First-principles data

compound  symmetry  method  remark  formation energy [eV per atom]
Ta4VC5  C2/m, No. 12  r2SCAN  -  -0.69
ZrHf3Si4  Pmmm  PBE  doubtful: it includes the strain energy of another functional's geometry  -0.48
WTiSe3Te  P3m1, No. 156  rev-vdW-DF2  -  -0.65
InAl2GaO6  R3, No. 146  r2SCAN  -  -2.57
Co3PtSi4  R3, No. 146  optB88-vdW  doubtful: it includes the strain energy of another functional's geometry  -0.38
TaNiSi2  Pmm2  PET-OMat-S (machine-learned potential)  -  -0.28
ScNbC2  R-3m, No. 166  r2SCAN  doubtful: it includes the strain energy of another functional's geometry  -0.81
Ni3Ag3Sn2  Pm, No. 6  r2SCAN  doubtful: it includes the strain energy of another functional's geometry  0.21